## Rh₆LuLaB₄ (#191)
SevenNet-0 (machine-learned potential) results
Hill-averaged shear modulus GH: 65.48 GPa
Young's modulus E in the Hill approximation: 177.1 GPa
C11: 288.4 GPa
C12: 154.3 GPa
C13: 162.5 GPa
C33: 259.8 GPa

## Sc₇Mg (#187)
PET-MAD-S 1.6 (machine-learned potential) results
Hill-averaged shear modulus GH: 29.33 GPa
Young's modulus E in the Hill approximation: 72.64 GPa
highest zone-center phonon frequency of the computed cell: 237.7 cm^-1
mixing energy relative to Sc and Mg in the P63/mmc structure: 19.46 meV per atom
Poisson's ratio (Hill): 0.239
vL (polycrystal): 5.488 km s⁻¹

## GaAl₂PAs₂ (#1)
PET-MAD-S 1.6 (machine-learned potential) results
Hill-averaged shear modulus GH: 42.01 GPa
Young's modulus E in the Hill approximation: 105.0 GPa
highest zone-center phonon frequency of the computed cell: 419.0 cm^-1
E_mix (ref. Ga₃PAs₂ and Al₃PAs₂, both P3m1): 1.743 meV per atom
Poisson's ratio (Hill): 0.250
Vickers hardness (empirical model): 6.344 GPa

## Hg₄Cd₄Te₇Se (#156)
Stillinger-Weber (force field) results
Hill-averaged shear modulus GH: 17.90 GPa
Young's modulus E in the Hill approximation: 47.25 GPa
C11: 68.87 GPa
C12: 32.52 GPa
C13: 29.48 GPa
C33: 72.20 GPa

## NbTiGe₄ (#22)
PET-OMAD-S (machine-learned potential) results
Hill-averaged shear modulus GH: 94.52 GPa
Young's modulus E in the Hill approximation: 228.6 GPa

## B4P3N (P-43m)
MACE-MPA-0+D3(BJ) (machine-learned potential) results
Hill-averaged shear modulus GH: 79.61 GPa
Young's modulus E in the Hill approximation: 202.8 GPa
highest zone-center phonon frequency of the computed cell: 510.6 cm^-1
E_mix (ref. BN and BP, both F4̄3m): 385.7 meV per atom

## Mg6SiSnGe (Imm2)
DFT-PBEsol results
Hill-averaged shear modulus GH: 38.99 GPa
Young's modulus E in the Hill approximation: 93.14 GPa
highest zone-center phonon frequency of the computed cell: 298.0 cm^-1
E_mix (ref. Mg₆SiGe₂ and Mg₆SiSn₂, both Immm): 6.252 meV per atom
Poisson's ratio (Hill): 0.194
vL (polycrystal): 5.876 km s⁻¹

## Ta₂InLuO₈ (#3)
SevenNet-l3i5 (machine-learned potential) results
Hill-averaged shear modulus GH: 61.41 GPa
Young's modulus E in the Hill approximation: 162.8 GPa
highest zone-center phonon frequency of the computed cell: 785.4 cm^-1
E_mix (ref. InTaO₄ and LuTaO₄, both P2/c): 0.629 meV per atom
Poisson's ratio (Hill): 0.325
vL (polycrystal): 5.265 km s⁻¹

## A15 Nb₃Si
PET-OMat-S (machine-learned potential) results
Hill-averaged shear modulus GH: 58.12 GPa
Young's modulus E in the Hill approximation: 156.8 GPa
C11: 236.0 GPa
C12: 141.7 GPa
C44: 66.84 GPa
Poisson's ratio (Hill): 0.349

## MoVGe₄ (#11)
PET-OMat-S (machine-learned potential) results
Hill-averaged shear modulus GH: 90.03 GPa
Young's modulus E in the Hill approximation: 222.1 GPa
Poisson's ratio (Hill): 0.234
vL (polycrystal): 5.815 km s⁻¹
shear sound speed (polycrystalline): 3.428 km s⁻¹
Debye temperature (elastic): 450.7 K

## EuBa₃O₄ (#221)
DFT-PBE results
Hill-averaged shear modulus GH: 39.30 GPa
Young's modulus E in the Hill approximation: 99.91 GPa
highest zone-center phonon frequency of the computed cell: 223.7 cm^-1
maximum site-projected spin moment: 6.722 μB
Poisson's ratio (Hill): 0.271
vL (polycrystal): 4.431 km s⁻¹

## GaCuSeTe (#9)
MACE-MPA-0 (machine-learned potential) results
Hill-averaged shear modulus GH: 23.39 GPa
Young's modulus E in the Hill approximation: 60.82 GPa

## BaSrZrTiO6 (Pmmm)
rigid-ion Morse (force field) results
Hill-averaged shear modulus GH: 95.28 GPa
Young's modulus E in the Hill approximation: 241.3 GPa
highest zone-center phonon frequency of the computed cell: 900.7 cm^-1

## In2GaAl2As5 (R3m)
PET-OMAD-S+D3(BJ) (machine-learned potential) results
Hill-averaged shear modulus GH: 29.89 GPa
Young's modulus E in the Hill approximation: 77.72 GPa
Poisson's ratio (Hill): 0.300
Vickers hardness (empirical model): 4.514 GPa
vL (polycrystal): 4.576 km s⁻¹
shear sound speed (polycrystalline): 2.446 km s⁻¹

## Hf2GaSi (Pmn21)
PET-OMat-S (machine-learned potential) results
Hill-averaged shear modulus GH: 81.09 GPa
Young's modulus E in the Hill approximation: 202.6 GPa

## La4Zr2SiO12 (R-3)
MACE-MPA-0 (machine-learned potential) results
Hill-averaged shear modulus GH: 67.06 GPa
Young's modulus E in the Hill approximation: 176.1 GPa
C11: 268.2 GPa
C12: 124.0 GPa
C13: 109.4 GPa
C33: 207.2 GPa

## Cd2Hg3Te5 (R3m)
PET-OMat-S+D3(BJ) (machine-learned potential) results
Hill-averaged shear modulus GH: 12.53 GPa
Young's modulus E in the Hill approximation: 34.02 GPa
C11: 61.29 GPa
C12: 31.55 GPa
C13: 27.20 GPa
C33: 65.15 GPa

## ZnCdO₂ (#156)
DFT-PBEsol results
remark: doubtful
Hill-averaged shear modulus GH: 24.16 GPa
Young's modulus E in the Hill approximation: 67.82 GPa
C11: 143.8 GPa
C12: 93.66 GPa
C13: 98.12 GPa
C33: 200.5 GPa

## AlNiCoFe (#99)
PET-OMat-S (machine-learned potential) results
Hill-averaged shear modulus GH: 57.77 GPa
Young's modulus E in the Hill approximation: 154.7 GPa
C11: 183.0 GPa
C12: 149.0 GPa
C13: 145.7 GPa
C33: 194.6 GPa

## In₄SbAsP₂ (#111)
DFT (LDA) results
remark: doubtful
Hill-averaged shear modulus GH: 23.00 GPa
Young's modulus E in the Hill approximation: 61.21 GPa
Poisson's ratio (Hill): 0.330
Vickers hardness (empirical model): 3.474 GPa
vL (polycrystal): 4.107 km s⁻¹
shear sound speed (polycrystalline): 2.067 km s⁻¹

## InGa2AlSb4 (Cm)
DFT-PBE results
remark: doubtful
Hill-averaged shear modulus GH: 24.17 GPa
Young's modulus E in the Hill approximation: 61.12 GPa
Poisson's ratio (Hill): 0.264
Vickers hardness (empirical model): 3.649 GPa
vL (polycrystal): 3.867 km s⁻¹
shear sound speed (polycrystalline): 2.189 km s⁻¹

## Ga2SbP (P-4m2)
DFT-PBEsol results
Hill-averaged shear modulus GH: 38.77 GPa
Young's modulus E in the Hill approximation: 96.90 GPa
E_mix (ref. GaP and GaSb, both F4̄3m): 72.13 meV per atom
Poisson's ratio (Hill): 0.250
vL (polycrystal): 4.801 km s⁻¹
shear sound speed (polycrystalline): 2.773 km s⁻¹

## SnGeSi₂O₈ (#1)
rigid-ion Morse (force field) results
Hill-averaged shear modulus GH: 18.72 GPa
Young's modulus E in the Hill approximation: 17.26 GPa
highest zone-center phonon frequency of the computed cell: 1062 cm^-1
Poisson's ratio (Hill): -0.539
vL (polycrystal): 2.976 km s⁻¹
shear sound speed (polycrystalline): 2.445 km s⁻¹

## normal spinel Mg2SnO4 (Fd-3m)
DFT-r2SCAN results
Hill-averaged shear modulus GH: 73.86 GPa
Young's modulus E in the Hill approximation: 192.1 GPa
C11: 216.7 GPa
C12: 132.8 GPa
C44: 107.8 GPa
Poisson's ratio (Hill): 0.301